Relaxed structures from a DFT study of a neutral Ga atom on Ge's site in clean Ge(111)-2×2 with adatoms

They can include metastable forms and reference structures, such as a clean host or a free molecule. Learned potentials proposed many of the starting structures, and made any amorphous part.

A slab (GaGe122H12), relaxed in r2SCAN+rVV10 with the first 36 atoms held:
135
Lattice="13.8573 0 0 6.9286 12.0007 0 0 0 30" pbc="T T F"
H 4.619 0 6
H 11.548 0 6
H 1.155 2 6
H 8.083 2 6
H 4.619 4 6
H 11.548 4 6
H 8.083 6 6
H 15.012 6 6
H 4.619 8.001 6
H 11.548 8.001 6
H 8.083 10.001 6
H 15.012 10.001 6
Ge 4.619 0 7.54
Ge 11.548 0 7.54
Ge 1.155 2 7.54
Ge 8.083 2 7.54
Ge 4.619 4 7.54
Ge 11.548 4 7.54
Ge 8.083 6 7.54
Ge 15.012 6 7.54
Ge 4.619 8.001 7.54
Ge 11.548 8.001 7.54
Ge 8.083 10.001 7.54
Ge 15.012 10.001 7.54
Ge 0 0 8.357
Ge 6.929 0 8.357
Ge 3.464 2 8.357
Ge 10.393 2 8.357
Ge 6.929 4 8.357
Ge 13.857 4 8.357
Ge 3.464 6 8.357
Ge 10.393 6 8.357
Ge 6.929 8.001 8.357
Ge 13.857 8.001 8.357
Ge 10.393 10.001 8.357
Ge 17.322 10.001 8.357
Ge 0.004 0.009 10.792
Ge 3.456 2 10.792
Ge 10.393 2 10.804
Ge 6.935 4.008 10.792
Ge 13.861 3.992 10.791
Ge 3.465 6 10.804
Ge 10.383 5.999 10.792
Ge 6.932 7.994 10.791
Ge 13.862 8.008 10.792
Ge 10.393 10 10.804
Ge 17.312 10.001 10.792
Ge 13.863 11.994 10.791
Ge 2.309 0.001 11.629
Ge 9.237 -0.001 11.63
Ge 5.774 2.001 11.565
Ge 12.703 2.001 11.63
Ge 2.308 3.998 11.626
Ge 9.239 4 11.633
Ge 5.776 6 11.626
Ge 12.702 6 11.564
Ge 9.237 7.998 11.626
Ge 16.166 8.001 11.629
Ge 5.773 10.002 11.564
Ge 12.705 10.001 11.626
Ge 5.78 2 13.99
Ge 12.7 5.995 13.989
Ge 19.629 10.005 13.988
Ge 2.306 0.007 14.086
Ge 12.709 1.999 14.087
Ge 2.306 3.991 14.082
Ge 9.236 4.003 14.091
Ge 5.784 6 14.081
Ge 9.233 7.991 14.081
Ge 16.162 8.007 14.085
Ge 12.712 9.999 14.082
Ge 16.164 11.995 14.087
Ge 4.637 0.028 14.86
Ge 8.051 1.999 14.874
Ge 15.011 2.001 14.944
Ge 4.634 3.975 14.858
Ge 11.565 4.027 14.874
Ge 8.084 5.999 14.944
Ge 14.978 5.999 14.859
Ge 4.636 8.029 14.858
Ge 11.562 7.974 14.857
Ge 8.05 9.999 14.858
Ge 15.012 10.002 14.944
Ge 18.491 11.976 14.871
Ge 4.67 0.079 17.312
Ge 8.01 2 17.323
Ge 4.667 3.929 17.309
Ge 11.585 4.064 17.323
Ge 14.918 5.996 17.311
Ge 11.586 7.924 17.309
Ge 18.518 8.084 17.31
Ge 7.99 10.006 17.31
Ge 18.51 11.943 17.318
Ge 15.01 1.999 17.416
Ge 8.086 5.995 17.415
Ge 15.014 10.003 17.416
Ge 17.315 6.011 17.738
Ge 10.387 10.012 17.738
Ge 10.388 2.01 17.845
Ge 6.934 0 18.288
Ge 13.851 0.011 18.278
Ge 3.456 2.008 18.267
Ge 6.929 4.008 18.281
Ge 13.855 3.996 18.287
Ge 10.386 6.004 18.28
Ge 6.931 7.996 18.271
Ge 13.854 8.012 18.267
Ge 17.315 10.012 18.278
Ge 3.478 5.984 20.13
Ge 10.4 9.981 20.13
Ge 10.404 1.981 20.212
Ge 6.869 0.142 20.783
Ge 3.641 1.988 20.761
Ge 6.886 3.853 20.772
Ge 13.765 4.12 20.782
Ge 10.539 5.963 20.771
Ge 13.78 7.844 20.76
Ge 6.838 8.159 20.767
Ge 17.465 10.012 20.769
Ge 20.705 11.883 20.768
Ge 16.215 4.098 21.301
Ge 5.669 6.003 21.302
Ge 16.223 7.908 21.296
Ge 9.288 8.092 21.301
Ge 12.594 10.008 21.301
Ge 9.29 11.906 21.297
Ge 9.289 0.104 21.433
Ge 12.587 2.007 21.434
Ge 9.296 3.899 21.432
Ge 5.772 2.022 22.031
Ge 12.685 6.011 22.025
Ge 19.612 10.034 22.022
Ge 17.318 6.007 22.731
Ge 10.388 10.006 22.73
Ga 10.389 2.005 22.87

A slab (GaGe122H12), relaxed in r2SCAN+rVV10 with the first 36 atoms held:
135
Lattice="13.8573 0 0 6.9286 12.0007 0 0 0 30" pbc="T T F"
H 4.619 0 6
H 11.548 0 6
H 1.155 2 6
H 8.083 2 6
H 4.619 4 6
H 11.548 4 6
H 8.083 6 6
H 15.012 6 6
H 4.619 8.001 6
H 11.548 8.001 6
H 8.083 10.001 6
H 15.012 10.001 6
Ge 4.619 0 7.54
Ge 11.548 0 7.54
Ge 1.155 2 7.54
Ge 8.083 2 7.54
Ge 4.619 4 7.54
Ge 11.548 4 7.54
Ge 8.083 6 7.54
Ge 15.012 6 7.54
Ge 4.619 8.001 7.54
Ge 11.548 8.001 7.54
Ge 8.083 10.001 7.54
Ge 15.012 10.001 7.54
Ge 0 0 8.357
Ge 6.929 0 8.357
Ge 3.464 2 8.357
Ge 10.393 2 8.357
Ge 6.929 4 8.357
Ge 13.857 4 8.357
Ge 3.464 6 8.357
Ge 10.393 6 8.357
Ge 6.929 8.001 8.357
Ge 13.857 8.001 8.357
Ge 10.393 10.001 8.357
Ge 17.322 10.001 8.357
Ge 0.005 0.009 10.792
Ge 3.455 2 10.791
Ge 10.393 2 10.804
Ge 6.935 4.008 10.792
Ge 13.86 3.993 10.791
Ge 3.465 6 10.804
Ge 10.383 5.999 10.792
Ge 6.931 7.996 10.792
Ge 13.862 8.008 10.791
Ge 10.393 10 10.804
Ge 17.311 10.001 10.792
Ge 13.862 11.995 10.791
Ge 2.31 0 11.628
Ge 9.237 -0.001 11.629
Ge 5.774 2.001 11.563
Ge 12.704 2 11.629
Ge 2.307 3.998 11.625
Ge 9.239 3.999 11.633
Ge 5.777 6 11.626
Ge 12.702 6 11.563
Ge 9.237 7.998 11.626
Ge 16.166 8 11.628
Ge 12.706 10.001 11.625
Ge 19.629 10.004 11.566
Ge 5.778 2 13.988
Ge 12.7 5.997 13.988
Ge 19.626 10.01 13.993
Ge 2.307 0.006 14.086
Ge 12.71 2.001 14.085
Ge 2.303 3.989 14.08
Ge 9.236 4.004 14.091
Ge 5.787 6 14.082
Ge 9.232 7.989 14.082
Ge 16.162 8.005 14.086
Ge 12.715 10.001 14.08
Ge 16.163 11.995 14.085
Ge 4.64 0.027 14.859
Ge 1.154 1.998 14.944
Ge 8.051 1.997 14.87
Ge 4.632 3.975 14.851
Ge 11.566 4.027 14.87
Ge 8.086 5.996 14.948
Ge 14.978 5.996 14.859
Ge 4.638 8.028 14.853
Ge 11.563 7.976 14.851
Ge 8.051 9.998 14.853
Ge 15.015 10 14.944
Ge 18.487 11.983 14.874
Ge 4.671 0.078 17.313
Ge 7.979 2.007 17.32
Ge 4.655 3.933 17.301
Ge 11.594 4.094 17.32
Ge 14.918 5.994 17.313
Ge 11.588 7.936 17.301
Ge 18.525 8.089 17.304
Ge 7.982 10.003 17.304
Ge 18.493 11.971 17.328
Ge 1.154 1.993 17.417
Ge 8.091 5.987 17.421
Ge 15.019 9.998 17.417
Ge 17.315 6.019 17.733
Ge 10.38 10.016 17.733
Ge 10.354 2.067 17.827
Ge 13.846 0.006 18.273
Ge 3.458 2.006 18.266
Ge 6.907 4.009 18.284
Ge 13.861 3.988 18.29
Ge 10.396 6.024 18.284
Ge 6.936 7.988 18.265
Ge 13.855 8.009 18.266
Ge 17.322 10.013 18.273
Ge 13.866 11.991 18.29
Ge 3.477 5.954 20.124
Ge 10.427 9.966 20.124
Ge 10.524 1.773 20.175
Ge 6.881 0.135 20.787
Ge 3.64 1.96 20.761
Ge 6.879 3.833 20.775
Ge 13.764 4.108 20.787
Ge 10.563 5.959 20.774
Ge 13.804 7.829 20.761
Ge 6.855 8.128 20.762
Ge 17.508 9.955 20.762
Ge 6.875 11.817 20.762
Ga 9.3 3.892 21.233
Ge 2.362 4.072 21.299
Ge 5.673 5.977 21.288
Ge 16.238 7.88 21.293
Ge 9.309 8.076 21.288
Ge 12.614 9.991 21.299
Ge 9.307 11.879 21.293
Ge 9.327 0.032 21.414
Ge 12.63 1.939 21.414
Ge 5.765 2.01 22.028
Ge 12.698 6.013 22.027
Ge 5.778 9.993 22.038
Ge 10.369 2.041 22.75
Ge 3.476 5.984 22.724
Ge 10.401 9.982 22.724

A slab (GaGe122H12, net moment 1 μB), relaxed in r2SCAN+rVV10 with the first 36 atoms held:
135
Lattice="13.8573 0 0 6.9286 12.0007 0 0 0 30" pbc="T T F"
H 4.619 0 6
H 11.548 0 6
H 1.155 2 6
H 8.083 2 6
H 4.619 4 6
H 11.548 4 6
H 8.083 6 6
H 15.012 6 6
H 4.619 8.001 6
H 11.548 8.001 6
H 8.083 10.001 6
H 15.012 10.001 6
Ge 4.619 0 7.54
Ge 11.548 0 7.54
Ge 1.155 2 7.54
Ge 8.083 2 7.54
Ge 4.619 4 7.54
Ge 11.548 4 7.54
Ge 8.083 6 7.54
Ge 15.012 6 7.54
Ge 4.619 8.001 7.54
Ge 11.548 8.001 7.54
Ge 8.083 10.001 7.54
Ge 15.012 10.001 7.54
Ge 0 0 8.357
Ge 6.929 0 8.357
Ge 3.464 2 8.357
Ge 10.393 2 8.357
Ge 6.929 4 8.357
Ge 13.857 4 8.357
Ge 3.464 6 8.357
Ge 10.393 6 8.357
Ge 6.929 8.001 8.357
Ge 13.857 8.001 8.357
Ge 10.393 10.001 8.357
Ge 17.322 10.001 8.357
Ge 0.005 0.009 10.792
Ge 3.455 2 10.792
Ge 10.391 2.001 10.804
Ge 6.933 4.009 10.791
Ge 13.862 3.993 10.791
Ge 3.465 6 10.804
Ge 10.383 6.002 10.792
Ge 6.933 7.994 10.792
Ge 13.861 8.01 10.792
Ge 10.393 10.002 10.803
Ge 17.312 10.002 10.791
Ge 13.861 11.994 10.792
Ge 2.31 0.001 11.63
Ge 9.236 -0.001 11.628
Ge 5.775 2.001 11.562
Ge 12.703 2 11.625
Ge 2.31 3.998 11.628
Ge 9.237 4.001 11.628
Ge 5.776 6 11.628
Ge 12.703 6 11.561
Ge 9.239 8.001 11.626
Ge 16.167 8 11.623
Ge 5.773 10.001 11.561
Ge 12.703 10.001 11.63
Ge 5.774 1.997 13.987
Ge 12.701 6.003 13.986
Ge 5.777 10.001 13.986
Ge 2.307 0.005 14.088
Ge 12.706 2.001 14.081
Ge 2.305 3.992 14.086
Ge 9.233 4.008 14.086
Ge 5.784 6 14.086
Ge 9.239 8.001 14.081
Ge 16.166 8.003 14.079
Ge 12.708 10 14.088
Ge 16.162 11.993 14.086
Ge 4.638 0.03 14.866
Ge 8.05 1.999 14.862
Ge 15.007 1.997 14.932
Ge 4.637 3.969 14.86
Ge 11.563 4.029 14.857
Ge 8.089 6.008 14.932
Ge 14.98 5.999 14.854
Ge 4.637 8.028 14.855
Ge 11.566 7.97 14.864
Ge 8.049 10 14.864
Ge 15.014 9.993 14.931
Ge 18.493 11.972 14.856
Ge 4.651 0.055 17.318
Ge 7.999 1.994 17.32
Ge 4.657 3.923 17.319
Ge 11.587 4.083 17.312
Ge 14.919 6.004 17.31
Ge 11.586 7.936 17.313
Ge 4.672 8.078 17.311
Ge 8.009 10.002 17.313
Ge 18.525 11.924 17.31
Ge 14.989 1.996 17.401
Ge 8.099 6.026 17.401
Ge 15.021 9.978 17.4
Ge 10.399 1.999 17.736
Ge 17.32 6.003 17.727
Ge 10.389 9.993 17.796
Ge 3.433 1.99 18.249
Ge 6.947 4.03 18.234
Ge 13.867 11.967 18.248
Ge 13.859 3.996 18.264
Ge 10.393 6.006 18.281
Ge 6.935 8.002 18.281
Ge 13.855 8.002 18.278
Ge 17.318 10 18.264
Ge 6.932 11.999 18.277
Ge 10.412 2.017 20.135
Ge 17.309 6.037 20.126
Ge 10.387 10.004 20.183
Ge 6.952 4.05 20.745
Ge 3.396 1.976 20.761
Ge 13.743 4.16 20.768
Ge 10.567 6.066 20.785
Ge 13.757 7.86 20.779
Ge 6.894 8.186 20.784
Ge 17.515 9.989 20.768
Ge 6.847 11.851 20.778
Ge 13.868 11.928 20.76
Ga 5.771 1.993 21.043
Ge 9.355 0.086 21.305
Ge 12.614 1.996 21.3
Ge 9.367 3.941 21.313
Ge 16.182 4.145 21.296
Ge 5.65 6.084 21.301
Ge 16.201 7.929 21.297
Ge 9.314 8.134 21.407
Ge 12.532 9.936 21.415
Ge 9.261 11.827 21.416
Ge 12.703 6.006 22.028
Ge 5.78 10.005 22.027
Ge 10.426 2.003 22.75
Ge 17.305 6.032 22.739
Ge 10.376 9.979 22.985

A slab (GaGe122H12), relaxed in r2SCAN+rVV10 with the first 36 atoms held:
135
Lattice="13.8573 0 0 6.9286 12.0007 0 0 0 30" pbc="T T F"
H 4.619 0 6
H 11.548 0 6
H 1.155 2 6
H 8.083 2 6
H 4.619 4 6
H 11.548 4 6
H 8.083 6 6
H 15.012 6 6
H 4.619 8.001 6
H 11.548 8.001 6
H 8.083 10.001 6
H 15.012 10.001 6
Ge 4.619 0 7.54
Ge 11.548 0 7.54
Ge 1.155 2 7.54
Ge 8.083 2 7.54
Ge 4.619 4 7.54
Ge 11.548 4 7.54
Ge 8.083 6 7.54
Ge 15.012 6 7.54
Ge 4.619 8.001 7.54
Ge 11.548 8.001 7.54
Ge 8.083 10.001 7.54
Ge 15.012 10.001 7.54
Ge 0 0 8.357
Ge 6.929 0 8.357
Ge 3.464 2 8.357
Ge 10.393 2 8.357
Ge 6.929 4 8.357
Ge 13.857 4 8.357
Ge 3.464 6 8.357
Ge 10.393 6 8.357
Ge 6.929 8.001 8.357
Ge 13.857 8.001 8.357
Ge 10.393 10.001 8.357
Ge 17.322 10.001 8.357
Ge 0.005 0.009 10.792
Ge 3.454 2 10.791
Ge 10.393 2 10.805
Ge 6.935 4.008 10.792
Ge 13.861 3.993 10.791
Ge 3.464 6 10.805
Ge 10.383 5.998 10.792
Ge 6.933 7.993 10.79
Ge 13.862 8.009 10.791
Ge 10.393 10.001 10.805
Ge 17.312 10.001 10.792
Ge 13.862 11.994 10.791
Ge 2.309 0.001 11.629
Ge 5.772 2.001 11.561
Ge 12.704 2.001 11.63
Ge 2.308 3.998 11.627
Ge 9.239 4 11.633
Ge 5.777 6 11.626
Ge 12.703 6.002 11.561
Ge 9.237 7.998 11.626
Ge 16.166 8.001 11.629
Ge 5.774 10 11.561
Ge 12.705 10.001 11.627
Ge 16.166 11.999 11.63
Ge 5.775 2 13.985
Ge 12.702 5.999 13.985
Ge 5.773 10.002 13.985
Ge 2.305 0.008 14.087
Ge 12.709 2 14.086
Ge 2.305 3.991 14.084
Ge 9.237 4.003 14.092
Ge 5.785 5.999 14.082
Ge 9.233 7.99 14.082
Ge 16.162 8.008 14.087
Ge 12.713 10 14.084
Ge 16.164 11.994 14.086
Ge 4.637 0.028 14.859
Ge 8.046 1.998 14.867
Ge 15.01 2.001 14.947
Ge 4.634 3.974 14.856
Ge 11.568 4.031 14.867
Ge 8.085 5.998 14.945
Ge 14.979 5.999 14.859
Ge 4.637 8.027 14.855
Ge 11.563 7.974 14.856
Ge 8.051 9.999 14.855
Ge 15.013 10.003 14.948
Ge 18.493 11.973 14.864
Ge 4.67 0.079 17.312
Ge 8.003 1.998 17.316
Ge 4.665 3.93 17.309
Ge 11.59 4.068 17.316
Ge 14.918 5.996 17.312
Ge 11.586 7.926 17.309
Ge 18.519 8.083 17.307
Ge 7.991 10.005 17.307
Ge 18.51 11.943 17.312
Ge 15.008 2 17.422
Ge 8.088 5.993 17.418
Ge 15.014 10.004 17.422
Ge 17.314 6.011 17.736
Ge 10.388 10.012 17.736
Ge 10.384 2.016 17.798
Ge 6.933 0 18.292
Ge 13.849 0.008 18.275
Ge 3.457 2.007 18.267
Ge 6.929 4.004 18.276
Ge 13.855 3.996 18.292
Ge 10.389 6.002 18.276
Ge 6.932 7.995 18.267
Ge 13.855 8.01 18.266
Ge 17.319 10.011 18.275
Ga 10.417 1.959 20.136
Ge 3.483 5.982 20.129
Ge 10.4 9.975 20.129
Ge 6.847 0.133 20.798
Ge 3.641 1.986 20.761
Ge 6.879 3.849 20.775
Ge 13.783 4.138 20.798
Ge 10.548 5.968 20.775
Ge 13.781 7.841 20.761
Ge 6.838 8.158 20.764
Ge 17.474 9.998 20.772
Ge 6.855 11.868 20.772
Ge 9.279 0.095 21.284
Ge 12.6 2.012 21.284
Ge 9.297 3.899 21.322
Ge 2.373 4.095 21.307
Ge 5.672 6.007 21.301
Ge 16.224 7.899 21.296
Ge 9.283 8.093 21.301
Ge 12.589 9.993 21.307
Ge 9.297 11.901 21.296
Ge 5.769 2.019 22.039
Ge 12.688 6.014 22.039
Ge 19.616 10.028 22.038
Ge 10.394 1.998 22.728
Ge 3.47 6.005 22.731
Ge 10.387 9.998 22.731

A slab (GaGe122H12, net moment 1 μB), relaxed in r2SCAN+rVV10 with the first 36 atoms held:
135
Lattice="13.8573 0 0 6.9286 12.0007 0 0 0 30" pbc="T T F"
H 4.619 0 6
H 11.548 0 6
H 1.155 2 6
H 8.083 2 6
H 4.619 4 6
H 11.548 4 6
H 8.083 6 6
H 15.012 6 6
H 4.619 8.001 6
H 11.548 8.001 6
H 8.083 10.001 6
H 15.012 10.001 6
Ge 4.619 0 7.54
Ge 11.548 0 7.54
Ge 1.155 2 7.54
Ge 8.083 2 7.54
Ge 4.619 4 7.54
Ge 11.548 4 7.54
Ge 8.083 6 7.54
Ge 15.012 6 7.54
Ge 4.619 8.001 7.54
Ge 11.548 8.001 7.54
Ge 8.083 10.001 7.54
Ge 15.012 10.001 7.54
Ge 0 0 8.357
Ge 6.929 0 8.357
Ge 3.464 2 8.357
Ge 10.393 2 8.357
Ge 6.929 4 8.357
Ge 13.857 4 8.357
Ge 3.464 6 8.357
Ge 10.393 6 8.357
Ge 6.929 8.001 8.357
Ge 13.857 8.001 8.357
Ge 10.393 10.001 8.357
Ge 17.322 10.001 8.357
Ge 0.004 0.009 10.792
Ge 3.456 2.001 10.792
Ge 10.391 2.001 10.803
Ge 6.933 4.009 10.792
Ge 13.862 3.993 10.791
Ge 3.466 6 10.803
Ge 10.384 6 10.792
Ge 6.932 7.993 10.792
Ge 13.862 8.009 10.792
Ge 10.393 10.001 10.803
Ge 17.312 10.001 10.792
Ge 13.861 11.994 10.792
Ge 2.309 0.001 11.626
Ge 9.237 -0.001 11.627
Ge 5.774 2.001 11.567
Ge 12.702 2 11.624
Ge 2.309 3.999 11.627
Ge 9.237 4.001 11.629
Ge 5.776 6 11.63
Ge 12.703 6 11.563
Ge 9.238 7.999 11.624
Ge 16.168 8 11.624
Ge 5.774 10.001 11.563
Ge 12.704 10.001 11.626
Ge 5.776 2.003 13.994
Ge 12.704 5.999 13.989
Ge 19.63 10.001 13.989
Ge 2.304 0.008 14.083
Ge 12.706 2.001 14.08
Ge 2.307 3.992 14.084
Ge 9.232 4.01 14.087
Ge 5.786 6 14.088
Ge 9.234 7.993 14.079
Ge 16.166 8.003 14.079
Ge 12.712 10 14.084
Ge 16.161 11.994 14.083
Ge 4.635 0.027 14.856
Ge 8.054 1.999 14.864
Ge 15.007 2 14.932
Ge 4.634 3.974 14.864
Ge 11.563 4.027 14.858
Ge 8.087 6.004 14.947
Ge 14.983 5.998 14.857
Ge 4.637 8.026 14.858
Ge 11.562 7.972 14.853
Ge 8.053 9.998 14.853
Ge 15.016 9.995 14.931
Ge 18.49 11.974 14.857
Ge 4.659 0.072 17.314
Ge 7.991 2.024 17.32
Ge 4.684 3.932 17.321
Ge 11.589 4.081 17.312
Ge 14.929 5.999 17.312
Ge 11.587 7.917 17.307
Ge 4.666 8.078 17.312
Ge 7.99 9.995 17.307
Ge 18.515 11.928 17.311
Ge 14.996 2.001 17.402
Ge 8.078 5.993 17.419
Ge 15.019 9.988 17.401
Ge 10.391 2.004 17.741
Ge 3.47 6 17.742
Ge 10.389 9.993 17.726
Ge 3.447 2.007 18.235
Ge 13.872 11.989 18.233
Ge 0.002 0.001 18.258
Ge 6.934 4.01 18.32
Ge 13.859 3.997 18.267
Ge 10.382 5.999 18.277
Ge 6.933 7.992 18.276
Ge 13.856 8.003 18.258
Ge 17.317 10 18.267
Ge 10.405 2.031 20.139
Ge 17.32 6.036 20.139
Ge 10.371 9.987 20.123
Ge 6.896 0.024 20.737
Ge 3.495 1.991 20.74
Ga 6.923 4.004 20.84
Ge 13.768 4.153 20.77
Ge 10.585 5.993 20.781
Ge 13.771 7.849 20.756
Ge 6.816 8.164 20.781
Ge 17.492 10.007 20.769
Ge 20.683 11.858 20.755
Ge 9.333 0.107 21.304
Ge 12.62 1.997 21.283
Ge 9.329 3.916 21.344
Ge 16.206 4.139 21.306
Ge 5.643 6.041 21.34
Ge 16.195 7.936 21.288
Ge 9.273 8.069 21.279
Ge 12.568 9.955 21.294
Ge 9.255 11.871 21.299
Ge 5.775 2.006 21.544
Ge 12.72 6.012 22.028
Ge 19.628 10.024 22.027
Ge 10.455 2.013 22.734
Ge 17.295 6.066 22.735
Ge 10.371 9.971 22.726

A slab (GaGe122H12), relaxed in r2SCAN+rVV10 with the first 36 atoms held:
135
Lattice="13.8573 0 0 6.9286 12.0007 0 0 0 30" pbc="T T F"
H 4.619 0 6
H 11.548 0 6
H 1.155 2 6
H 8.083 2 6
H 4.619 4 6
H 11.548 4 6
H 8.083 6 6
H 15.012 6 6
H 4.619 8.001 6
H 11.548 8.001 6
H 8.083 10.001 6
H 15.012 10.001 6
Ge 4.619 0 7.54
Ge 11.548 0 7.54
Ge 1.155 2 7.54
Ge 8.083 2 7.54
Ge 4.619 4 7.54
Ge 11.548 4 7.54
Ge 8.083 6 7.54
Ge 15.012 6 7.54
Ge 4.619 8.001 7.54
Ge 11.548 8.001 7.54
Ge 8.083 10.001 7.54
Ge 15.012 10.001 7.54
Ge 0 0 8.357
Ge 6.929 0 8.357
Ge 3.464 2 8.357
Ge 10.393 2 8.357
Ge 6.929 4 8.357
Ge 13.857 4 8.357
Ge 3.464 6 8.357
Ge 10.393 6 8.357
Ge 6.929 8.001 8.357
Ge 13.857 8.001 8.357
Ge 10.393 10.001 8.357
Ge 17.322 10.001 8.357
Ge 13.861 0.009 10.792
Ge 3.452 1.999 10.79
Ge 10.393 2 10.805
Ge 6.937 4.007 10.792
Ge 13.86 3.991 10.791
Ge 3.465 6 10.804
Ge 10.383 5.997 10.792
Ge 6.934 7.991 10.79
Ge 13.864 8.01 10.79
Ge 10.393 10 10.804
Ge 17.312 10.002 10.792
Ge 13.864 11.994 10.791
Ge 2.308 0 11.63
Ge 9.238 0 11.635
Ge 5.77 2 11.56
Ge 12.702 2.001 11.635
Ge 9.239 3.999 11.639
Ge 16.164 3.999 11.627
Ge 5.777 5.999 11.627
Ge 12.704 6.004 11.56
Ge 9.238 7.997 11.627
Ge 16.168 8.002 11.63
Ge 5.775 9.999 11.56
Ge 12.705 10.002 11.627
Ge 5.775 2 13.982
Ge 12.702 5.999 13.982
Ge 19.63 10.002 13.982
Ge 2.304 0.008 14.087
Ge 9.238 0 14.092
Ge 12.702 2 14.092
Ge 2.304 3.991 14.084
Ge 9.24 3.997 14.099
Ge 5.786 5.998 14.083
Ge 9.234 7.989 14.083
Ge 16.163 8.009 14.087
Ge 12.714 10.001 14.084
Ge 4.635 0.031 14.858
Ge 8.037 1.999 14.884
Ge 15.005 2.001 14.946
Ge 4.633 3.974 14.857
Ge 11.572 4.04 14.884
Ge 8.086 5.996 14.947
Ge 14.978 6.002 14.858
Ge 4.638 8.03 14.858
Ge 11.564 7.975 14.857
Ge 8.048 9.999 14.858
Ge 15.014 10.007 14.947
Ge 18.495 11.968 14.882
Ge 4.658 0.075 17.311
Ge 8.012 1.996 17.332
Ge 4.661 3.929 17.31
Ge 11.587 4.06 17.332
Ge 14.928 6.004 17.311
Ge 11.589 7.928 17.309
Ge 4.665 8.077 17.31
Ge 7.994 9.999 17.31
Ge 18.51 11.943 17.328
Ge 15.003 2.001 17.42
Ge 8.09 5.989 17.419
Ge 15.016 10.009 17.419
Ga 10.385 2.014 17.707
Ge 17.318 6.011 17.735
Ge 10.385 10.009 17.735
Ge 6.919 0.01 18.27
Ge 13.846 0.002 18.265
Ge 3.451 2.009 18.266
Ge 6.922 3.999 18.266
Ge 13.853 4.013 18.27
Ge 10.398 6.005 18.266
Ge 6.932 7.994 18.273
Ge 13.857 8.016 18.266
Ge 17.325 10.011 18.265
Ge 10.402 1.985 20.139
Ge 3.471 5.992 20.128
Ge 10.396 9.99 20.128
Ge 6.849 0.15 20.769
Ge 3.635 1.993 20.761
Ge 6.863 3.85 20.761
Ge 13.768 4.144 20.768
Ge 10.556 5.982 20.761
Ge 13.778 7.85 20.761
Ge 6.841 8.153 20.769
Ge 17.484 10.001 20.759
Ge 6.847 11.86 20.759
Ge 9.296 0.112 21.319
Ge 12.577 2.005 21.319
Ge 9.304 3.887 21.323
Ge 16.216 4.097 21.3
Ge 5.668 6.002 21.3
Ge 16.222 7.909 21.299
Ge 9.289 8.093 21.3
Ge 12.594 10.006 21.3
Ge 9.29 11.907 21.3
Ge 5.769 2.016 22.034
Ge 12.691 6.013 22.034
Ge 19.619 10.021 22.033
Ge 17.319 6.004 22.731
Ge 10.391 10.004 22.731
Ge 10.391 2.003 22.792
